Q: What does harmonic transition-state theory on rev-vdW-DF2 give for the reaction Al(CH3CH(CH2)CH3)Cl* → AlCl* + CH3CH(CH2)CH3* on Al/Cu-terminated η2-CuAl(001) (axes b < c < a) (remark: this method missed its lab check on barriers; the saddle has no imaginary mode on a rigid slab)?
A: The decadic logarithm of the forward rate coefficient in s⁻¹ at 200 °C is 6.3, the decadic logarithm of the forward rate coefficient in s⁻¹ at 300 °C is 7.4, the decadic logarithm of the forward rate coefficient in s⁻¹ at 400 °C is 8.2 and the log10 of the site-normalized backward rate constant in s⁻¹ at unit coverages, 300 °C is 7.3.

Task: estimate the ωB97M-V/C-PCM//B3LYP-D4 result for aqueous Al-N scission with HF as the etching species (Al(OH)₂(H₂O)-NH₂ cluster for AlN) (microsolvated by 3 extra waters, 1 mol/L etchant, metal binds the entering ligand first) (remark: this method missed its lab check; includes the metal's uptake of water; the metal may hold too few waters).
Answer: relative Gibbs energy of the pre-reactive complex (25 °C, separated reactants as zero) -3.2 kJ/mol, ΔG at 25 °C from the separated reactants to the first transition state (Al–F bond formation with hydrogen transfer) 16.9 kJ/mol, Gibbs free energy change from the separated reactants to the bond-intact intermediate bearing a new non-water ligand on the metal center at 25 °C -42.9 kJ/mol, Gibbs energy at 25 °C of the second transition state, where the aluminum–nitrogen bond breaks, referenced to infinitely separated reactants -11.1 kJ/mol and relative free energy of the product complex (PC) at 25 °C, with the sum of the isolated reactants set to zero -59.4 kJ/mol

Task: estimate the r²SCAN result for the (Sn_C + Vac_C) complex in cubic diamond (C) (net magnetization 1 μB (q = -1), 0 μB (q = -2)) (remark: such values missed their lab check).
Answer: relaxation energy in charge state -1, from the equilibrium geometry of charge state -2 0.02 eV, S (q = -1, from the q = -2 geometry) 0.17, 1D effective phonon energy ħΩ, charge -1, -1/-2 CCD 110 meV, relaxation energy in charge state -2, from the equilibrium geometry of charge state -1 0.02 eV, S (q = -2, from the q = -1 geometry) 0.18 and 1D effective phonon energy ħΩ, charge -2, -1/-2 CCD 114 meV

Task: estimate the binary-encounter-Bethe (BEB) theory on G0W0 levels//ωB97X-D3(BJ) result for gaseous GaF3(thf) (name: trifluoro(tetrahydrofuran)gallium) (remark: not checked against measurements).
Answer: total EI cross section (15 eV) 0.619 Å², total EI cross section (20 eV) 3.69 Å², total EI cross section (30 eV) 9.21 Å², total EI cross section (50 eV) 14.8 Å², total EI cross section (70 eV) 16.8 Å² and total EI cross section (100 eV) 17.4 Å²

Q: What does r²SCAN ΔSCF on r²SCAN+rVV10 geometries give for a surface Ga atom (bonded to 3 O, and to N of the adsorbate; 0.2 Å below the adsorbate-free surface's top heavy atom; one of 2 alike) beside the adsorbed product of the step Hf(NMe2)4 → Hf(NMe2)3* + NMe2* on adsorbate-free β-Ga₂O₃(010) (at a coverage of 0.73/nm²) (remark: its lab check passed, but had no case like this; the surface is metastable, as it has a lower form; the product may have lower forms)?
A: The Ga 2p3/2 core-level shift with respect to the substrate line is 0.10 eV, the Ga 2p3/2 CLS in the initial-state approximation, relative to the substrate peak is 0.33 eV and the ΔBE_final(Ga 2p3/2) vs. substrate peak is -0.23 eV.

Q: What does PBEsol on r²SCAN+rVV10 geometries give for an unsupported (001) nanosheet comprising 6 cationic layers of orthorhombic Pca21-ZrO₂ (polarization along c, 1×2 surface cell, positive and negative polar surfaces bearing 2 OH⁻ and 2 H⁺ respectively, Ca-doped (1 on Zr sites, with 1 O vacancy, per 53 Å² cell), dopants in the surface cation layer on the positive side) (remark: the same calculation in r2SCAN+rVV10 missed its lab check; the doped film is only metastable; includes a rearrangement of a face with the dopants in the middle)?
A: The segregation energy of Ca from the film's middle, negative if favorable is -0.379 eV per Ca.

Task: estimate the HSE06 on r²SCAN+rVV10 geometries result for polar orthorhombic ZrO₂ (Pca2₁) with N on 3.12% of anion sites, charge-compensated by vacancies on 1.56% of O sites ((111) film, 0% biaxial, Zr₃₂O₆₁N₂ cell, uniform switching via Pbcm (O across cation planes)) (remark: not checked against measurements).
Answer: polarisation switching barrier 176.3 meV per formula unit

Task: estimate the HSE06-D3(BJ)//r²SCAN+rVV10 with a CCSD(T) cluster correction result for the reaction O-Sn(tBu)(NMe2)2* + NH3 → O-Sn(tBu)(NH2)(NMe2)* + HNMe2 (co-reactant's ligand exchange; following O-H* + Sn(tBu)(NMe2)3 → O-Sn(tBu)(NMe2)2* + HNMe2; the grafted Sn is bonded to one O of the surface) on (101) surface of α-cristobalite SiO₂ with 4.9 Q³ silanols per nm² (cell area 1.63 nm²) (remark: r2SCAN+rVV10 missed its lab check on barriers; a lower path may exist).
Answer: E_act (adsorbed reactants → TS) 1.06 eV, ΔE_TS (vs. separated reactants) 0.39 eV and backward activation energy from the adsorbed product complex 0.79 eV

Task: estimate the HSE result for the (Al_Si + N_O) complex in zircon-type HfSiO₄ (charge +1, spin 1/2, about C1 symmetry, nucleus: N with 1 O at 1.43 Å, 1 Al at 1.94 Å and 1 Hf at 2.15 Å, part of the defect and with the most spin) (remark: this charge is never the stable one).
Answer: ¹⁴N isotropic hyperfine coupling constant 37.3 MHz, nitrogen-14 anisotropic hyperfine parameter (A∥ − a)/2 43.4 MHz, ¹⁴N nuclear quadrupole coupling constant -7.75 MHz, EFG asymmetry parameter η 0.57, net spin within the atom's Voronoi cell 0.834 electrons and l = 0 projected spin population in the atom's PAW sphere 0.024 electrons

Task: estimate the PBE0-D3(BJ)/SMD//B3LYP-D4 result for the reaction of aqueous HF₂⁻ with Si(SiH₃)₃-Cl (a cluster model of Si after halogen etching) that breaks the Si-Cl bond (plus 3 explicit H2O, etchant conc. 1 M, proceeding associatively) (remark: this method missed its lab check).
Answer: relative Gibbs energy of the pre-reactive complex (25 °C, separated reactants as zero) 28.3 kJ/mol, Gibbs free energy of the first transition state (Si-F bond formation) relative to the separated reactants at 25 °C 32.2 kJ/mol, Gibbs energy of the addition intermediate at 25 °C measured from the isolated reactants -1.0 kJ/mol and relative free energy of the product complex (PC) at 25 °C, with the sum of the isolated reactants set to zero -16.9 kJ/mol

Task: estimate the r²SCAN result for (100) cleavage through a layer of substitutional Y on Mo sites in Mo (space group Im3̄m) (2.52 Y atoms/nm² (1 per 4 primitive surface cells), charge-neutral supercell, cleaved between atomic layers 1.58 Å apart, Y on the relaxed cleavage surface) (remark: r2SCAN probably overstates the clean faces' magnetism).
Answer: work function φ (of the face with Y) 3.34 eV

Q: What does r²SCAN+rVV10//rev-vdW-DF2 give for the reaction Hf(N(CH3)2)3(NH2)* + H* → Hf(N(CH3)2)2(NH2)* + HN(CH3)2* on Hf/N-terminated HfN(100) (remark: the same calculation in rev-vdW-DF2 missed its lab check; a much lower path may exist)?
A: The activation barrier from reactants adsorbed at infinite separation is 2.65 eV.